Simulation summary

Compound & Symmetry & System & Theory & Remark & Result \\
\hline
WRh$_{3}$ intermetallic & P6$_{3}$/mmc, #194 & Cu$_{W}$, 1-in-6 replacement & HSE & - & ΔE$_{sub}$ 1.3 eV \\
Ca2PtAu & Amm2 & neutral Pt-on-Au antisite, 24-atom cell, from the pure elements & GAM & doubtful: it includes the strain energy of another functional's geometry & E$_{f}$ -0.4 eV \\